First-principles data

MgAg2SnTe2Se2 (Fmm2)
functional: HSE12s
remark: doubtful: it includes the strain energy of another functional's geometry
enthalpy of mixing ΔH_mix from the I-42m end members MgAg2SnTe4 and MgAg2SnSe4: 14.25 meV atom⁻¹